Simulation summary

compound & space group & theory & real part ε1 of the complex permittivity for 633 nm light & Im(ε) at 633 nm \\
\hline
D024 ZrPd3 & P63/mmc & r2SCAN meta-GGA & 27 & 31 \\
HfIrPdIn & F-43m & r2SCAN meta-GGA & 3.4 & 9.1 \\
Ta4Mo3Rh & Pmmm & r2SCAN meta-GGA & -2.6 & 37 \\
Mn2ZrAl & Fm-3m & r2SCAN meta-GGA & -6.2 & 12 \\
KVS3 & P2_1/m & r2SCAN+rVV10 & 8.7 & 5.5 \\
LaMg6Ag4 & P-6m2 & r2SCAN meta-GGA & -13 & 11 \\
ZrV6P4 & P-6m2 & r2SCAN meta-GGA & 4.3 & 26 \\
CuNiSe2 & P-1 & r2SCAN meta-GGA & -4.1 & 11 \\
La3Pd2PtIn3 & P-62m & r2SCAN meta-GGA & 0.43 & 17 \\
ordered ZrIn0.8Ga0.2 & P4/mmm & r2SCAN meta-GGA & 2.4 & 17 \\
LaPd8Ga4 & I4/mmm & r2SCAN meta-GGA & -5.0 & 19 \\
Sr3Pd2Bi3 & Cmcm & r2SCAN+rVV10 & 4.3 & 12 \\
BaMgZn2In2 & P-3m1 & r2SCAN meta-GGA & -7.2 & 31 \\
Ca3Ir4Ge4 & Immm & r2SCAN meta-GGA & -0.52 & 20 \\
Ta2SiH & I4/mcm & r2SCAN meta-GGA & 6.5 & 21 \\
Zr2Au3Ga & Fmmm & r2SCAN meta-GGA & -3.4 & 24 \\
Ni8N & Fm-3m & r2SCAN meta-GGA & -7.1 & 20 \\
LaPt4Ga & Cmmm & r2SCAN meta-GGA & -4.6 & 21 \\
Mg2ZrRh4Ga & P4/mmm & r2SCAN meta-GGA & 1.2 & 21 \\
La2Rh5Zn2In & P4/mbm & r2SCAN meta-GGA & -1.2 & 17 \\
Mn4Fe2Ga3 & P-3m1 & r2SCAN meta-GGA & -1.7 & 16 \\
Sc3Al & Immm & r2SCAN meta-GGA & 1.9 & 21 \\
Pd5PtAu2 & Pbam & r2SCAN meta-GGA & -14 & 17 \\
RhPtAgSn & F-43m & r2SCAN meta-GGA & -3.4 & 14 \\